DFT results

A neutral I vacancy (2-fold site) in RbMnI3 in P-1 (30-atom cell, from the pure elements) was studied in BLYP (remark: doubtful: it includes the strain energy of another functional's geometry), where its formation energy equals 2.49 eV. Within HSE06+D3(BJ), a S_{i}⁰ center in Sb6S2Te7 in P-1, triclinic (30-atom cell, from the pure elements) (remark: doubtful: it includes the strain energy of another functional's geometry) is found to have a formation energy of -0.03 eV. Within OFR2, a N_{i}⁰ center in Ni3VSe4 in P-43m, cubic (32-atom cell, from the pure elements) (remark: doubtful: it includes the strain energy of another functional's geometry) is found to have a formation energy of 0.63 eV. A neutral O vacancy (2-fold site) in Sb3O4Cl in P2/c (32-atom cell, from the pure elements) was studied in LDA (remark: doubtful: it includes the strain energy of another functional's geometry), where its formation energy equals 3.26 eV.